formula; symmetry; system; functional; K0 [GPa]; expt.
AuVO2; R-3m; -; PET-OMAD-S (machine-learned potential); 59; -
ordered GeS0.75Se0.25; R-3m; -; PET-MAD-S 1.6 (machine-learned potential); 57; -
ordered In0.5Ga0.5S0.5Se0.5; R3m; -; MACE-MPA-0+D3(BJ) (machine-learned potential); 26; -
face-centered cubic Au; -; -; AM05; 152; bulk modulus 171 GPa (fcc, 298 K, from elastic constants)
Heusler Co2MnSi; Fm-3m; on the lattice of Co2MnGa; GGA-PBEsol; 203; -
villiaumite (NaF); -; -; GGA-PBEsol; 50; bulk modulus 46.4 GPa (300 K, Birch equation fit, diamond anvil X-ray diffraction)
ordered BaTi0.5Zr0.5O3; Fm-3m; -; rigid-ion Morse (force field); 170; -
ordered Ge0.75Sn0.25; P-4m2; -; GFN1-xTB (tight binding); 67; -
low quartz (SiO2); -; -; SevenNet-0 (machine-learned potential); 35; bulk modulus 36.5 GPa (quartz, isotropic polycrystalline average)
Ga2InSbAs2; P3m1; -; vdW-DF-C09; 53; -
Al4PN3; P-43m; -; DFT-LDA; 163; -
RbZn4As3; P4/mmm; -; GGA-PBEsol; 38; -